Calculated properties

At the DFT (r2SCAN) level, a suspended (110)-oriented film, 2.94 nm in thickness, of molybdenum disilicide (space group I4/mmm) (13 atomic planes, ordered array of 5.6 N adatoms per nm² on the upper surface) shows a perpendicular offset Δz of N above the highest-lying atom of the film of 0.93 Å and a shortest N–Si adsorbate–substrate distance of 1.72 Å.

At the DFT (r2SCAN) level, a free-standing 2.95 nm thick (001) film of NbAs (space group I41md) (20 atomic layers, unlike faces with the top one Nb-terminated, with 8.3 N atoms/nm² adsorbed in an ordered layer on the top face) shows a perpendicular offset Δz of N above the highest-lying atom of the film of 0.97 Å and a shortest N–Nb adsorbate–substrate distance of 1.99 Å.